| Formula | Space group | System | Theory | Remark | Result |
|---|---|---|---|---|---|
| intermetallic Y2IrNi3Ga4 | P-4m2 | point defect Ga_Y×, 30 atoms/cell | MVS | - | density of states within about 0.4 eV of the Fermi level 0.482 states/eV per atom |
| intermetallic Rh2NiAl | Fm-3m | (110) surface plane, thickness t = 4.2 Å | r²SCAN | - | density of states within about 0.2 eV of the Fermi level 0.626 states/eV per atom; spin polarisation near the Fermi level -54.54 %; largest spin moment on one atom 1.147 μB |
| Ca4Ag2InGa | R-3m | (11-20) surface, 5.2 Å film | HSE06 | - | work function 3.04 eV |
| Mg4S7SeZn4 | Pm | point defect Cl_S (site 5 of 7), 1 out of 14 | PBEsol | doubtful: the moment doesn't fit the electron count, so bands are partly filled on this k-mesh | net spin moment of the cell 0.778 μB; largest spin moment on one atom 0.095 μB |
| Mg2O4Si | Cmc2_1 | point defect Rh_Si, 1 out of 6 | LDA | - | net spin moment of the cell 0.999 μB; largest spin moment on one atom 0.515 μB |
| intermetallic ScZrZn2 | Fm-3m | (110) surface plane, thickness t = 9.3 Å | r²SCAN+SOC | - | work function 3.96 eV |
| tantalum niobium sulfide (TaNbS4) | I4_1md | - | PET-OMAD-S (machine-learned potential) | doubtful: the cell is unstable against strain in DFT | shear modulus (Hill average) 46.65 GPa; Young's modulus (Hill average) 123.3 GPa; Poisson's ratio (Hill average) 0.322; longitudinal speed of sound in a polycrystal 5.588 km/s; transverse speed of sound in a polycrystal 2.863 km/s; elastic Debye temperature 354.4 K |
| magnesium zinc oxide (MgZn5O6) | P-4m2 | point defect H_i×, 48-atom supercell, referenced to the pure elements | PBEsol+D3(BJ) | doubtful: it includes the strain energy of another functional's geometry | formation energy 0.99 eV |
| cesium rubidium arsenide (CsRbAs3) | Fmmm | point defect Sr_Cs, 1 out of 6 | MS0 | doubtful: it includes the strain energy of another functional's geometry | substitution energy 0.53 eV |
| intermetallic SrLa5In6 | Immm | point defect Sr_La× (site 2 of 3), 24-atom supercell, referenced to the pure elements | r²SCAN+SOC | doubtful: it includes the strain energy of another functional's geometry | formation energy 0.29 eV |
| Co2Al3Si | Fd-3m | neutral C interstitial, 24-atom cell, from the pure elements | AM05 | doubtful: it includes the strain energy of another functional's geometry | formation energy 2.62 eV |
| La6CSb2 | - | (111) film, about 12 Å thick (on the ordered crystal's own axes), with Y for the outermost La | rev-vdW-DF2 | - | density of states within about 0.2 eV of the Fermi level 1.038 states/eV per atom |